First-principles data

We ran r2SCAN on Sc2FeInC (space group P4/mmm, No. 123) and found that its relative change in magnetic moment per unit volumetric strain, (dM/M)/(dV/V) is 0.97 and its bulk modulus −V(∂P/∂V) is 110 GPa.

We ran r2SCAN on V12GaSi3 (space group Pmmm, No. 47) and found that its relative change in magnetic moment per unit volumetric strain, (dM/M)/(dV/V) is 0.75 and its bulk modulus −V(∂P/∂V) is 199 GPa.

We ran r2SCAN on Fe9Co7 (space group Pm-3m) and found that its relative change in magnetic moment per unit volumetric strain, (dM/M)/(dV/V) is 0.33 and its bulk modulus −V(∂P/∂V) is 203 GPa.

When Fe2SbSe3 (space group Pm, No. 6) is calculated with r2SCAN, the relative change in magnetic moment per unit volumetric strain, (dM/M)/(dV/V) is 1.31 and the bulk modulus −V(∂P/∂V) is 50.5 GPa.

When Sc4NiRu2Sn (space group R-3m, No. 166) is calculated with r2SCAN, the relative change in magnetic moment per unit volumetric strain, (dM/M)/(dV/V) is 3.87 and the bulk modulus −V(∂P/∂V) is 122 GPa.

We ran r2SCAN on MnPt6Zn5 (space group Cmmm, No. 65) and found that its relative change in magnetic moment per unit volumetric strain, (dM/M)/(dV/V) is 0.29 and its bulk modulus −V(∂P/∂V) is 192 GPa.

We ran r2SCAN on Co2Pt3 (space group I4/mmm, No. 139) and found that its relative change in magnetic moment per unit volumetric strain, (dM/M)/(dV/V) is 0.27 and its bulk modulus −V(∂P/∂V) is 234 GPa.

We ran r2SCAN on Ba5Zn2In (space group I4/mcm, No. 140) and found that its relative change in magnetic moment per unit volumetric strain, (dM/M)/(dV/V) is 0.70 and its bulk modulus −V(∂P/∂V) is 17.8 GPa.

We ran r2SCAN on CeIrSi3 (space group I4mm, No. 107) and found that its relative change in magnetic moment per unit volumetric strain, (dM/M)/(dV/V) is 1.31 and its bulk modulus −V(∂P/∂V) is 129 GPa.

We ran r2SCAN on Cr2GaN (space group P63/mmc) and found that its relative change in magnetic moment per unit volumetric strain, (dM/M)/(dV/V) is 0.99 and its bulk modulus −V(∂P/∂V) is 151 GPa.

When GdCoC2 (space group Amm2) is calculated with r2SCAN, the relative change in magnetic moment per unit volumetric strain, (dM/M)/(dV/V) is 0.09 and the bulk modulus −V(∂P/∂V) is 165 GPa.

We ran r2SCAN on ScRh3O6 (space group Cmmm, No. 65) and found that its relative change in magnetic moment per unit volumetric strain, (dM/M)/(dV/V) is 0.93 and its bulk modulus −V(∂P/∂V) is 223 GPa.

We ran r2SCAN on Zr2Mn2In (space group Cmmm) and found that its relative change in magnetic moment per unit volumetric strain, (dM/M)/(dV/V) is 0.66 and its bulk modulus −V(∂P/∂V) is 86.3 GPa.

We ran r2SCAN on Y8Pd2Au (space group C2/m, No. 12) and found that its relative change in magnetic moment per unit volumetric strain, (dM/M)/(dV/V) is 0.62 and its bulk modulus −V(∂P/∂V) is 56.2 GPa.

We ran r²SCAN+rVV10 on CrTi2Se6 (space group C2/m, No. 12) and found that its relative change in magnetic moment per unit volumetric strain, (dM/M)/(dV/V) is 0.13 and its bulk modulus −V(∂P/∂V) is 30.7 GPa.

When V2MnFe (space group P4/mmm) is calculated with r2SCAN, the relative change in magnetic moment per unit volumetric strain, (dM/M)/(dV/V) is 1.44 and the bulk modulus −V(∂P/∂V) is 113 GPa.

When FeRuAl2 (space group P2/m) is calculated with r2SCAN, the relative change in magnetic moment per unit volumetric strain, (dM/M)/(dV/V) is 1.41 and the bulk modulus −V(∂P/∂V) is 159 GPa.

When Y4MgPt (space group F-43m, No. 216) is calculated with r2SCAN, the relative change in magnetic moment per unit volumetric strain, (dM/M)/(dV/V) is 10.9 and the bulk modulus −V(∂P/∂V) is 55.4 GPa.

We ran r2SCAN on Y2CoPd (space group P4/mmm, No. 123) and found that its relative change in magnetic moment per unit volumetric strain, (dM/M)/(dV/V) is 1.15 and its bulk modulus −V(∂P/∂V) is 86.3 GPa.

We ran r²SCAN+rVV10 on Ba2ScAs2 (space group Ibam) and found that its relative change in magnetic moment per unit volumetric strain, (dM/M)/(dV/V) is 3.09 and its bulk modulus −V(∂P/∂V) is 41.9 GPa.

We ran r2SCAN on Sc3MgIn2 (space group C2/m, No. 12) and found that its relative change in magnetic moment per unit volumetric strain, (dM/M)/(dV/V) is 2.08 and its bulk modulus −V(∂P/∂V) is 66.3 GPa.

We ran r2SCAN on FeCoRh6 (space group P4/mmm, No. 123) and found that its relative change in magnetic moment per unit volumetric strain, (dM/M)/(dV/V) is 0.71 and its bulk modulus −V(∂P/∂V) is 248 GPa.

When Zr2Fe3Si (space group P6_3/mmc, No. 194) is calculated with r2SCAN, the relative change in magnetic moment per unit volumetric strain, (dM/M)/(dV/V) is 1.77 and the bulk modulus −V(∂P/∂V) is 145 GPa.

We ran r²SCAN+rVV10 on CuGaCr4Te8 (space group F-43m, No. 216) and found that its relative change in magnetic moment per unit volumetric strain, (dM/M)/(dV/V) is 0.64 and its bulk modulus −V(∂P/∂V) is 61.0 GPa.